{"formula": "Ti₄PtZn", "sg": "C2/m, #12", "xc": "LDA", "mean atomic volume [Å³/atom]": 15.0}
{"formula": "CuGaCl₄", "sg": "Cmmm, #65", "case": "under 8 GPa pressure", "xc": "GGA-PBEsol", "longest Cu–X distance (X = first-shell neighbor) [Å]": 2.331, "ΔV/V0 [%]": -13.05}
{"formula": "ordered W₀.₅Mo₀.₅S₁.₅Se₀.₅", "sg": "P3m1, #156", "case": "-2% equibiaxial strain in (0001)", "xc": "rev-vdW-DF2", "electron effective mass [m_0]": 0.48}
{"formula": "Ca₄HfN₄", "sg": "P1̄, #2", "case": "+1% equibiaxial strain in (100)", "xc": "PBE0@PBE", "calculated bandgap [eV]": 2.86}
{"formula": "NiSc", "sg": "Pm-3m", "case": "+3% biaxial strain in the (001) plane, other dimensions held", "xc": "MACE-MPA-0 (machine-learned potential)", "remark": "without LO-TO splitting", "highest optical phonon frequency at Γ [cm⁻¹]": 153}
{"formula": "ordered In₀.₅Al₀.₅As₀.₅P₀.₅", "sg": "P3m1, #156", "xc": "optB88-vdW", "calculated bandgap [eV]": 0.49}
{"formula": "HfNbSe4", "case": "sheet, on the lattice of HfVSe4", "xc": "GGA-PBEsol", "electron work function [eV]": 5.01}
{"formula": "WVS2Se2", "sg": "P-6m2", "case": "-2% uniaxial strain along [1-100]", "xc": "PBE+D3(BJ)", "DOS within ~0.2 eV of EF [states/eV per atom]": 0.426, "spin polarization P close to the Fermi level [%]": -38.87, "largest atomic spin magnetic moment [μB]": 0.659, "strain energy per atom [meV atom⁻¹]": 4.436, "tension-positive uniaxial stress [GPa]": -3.934}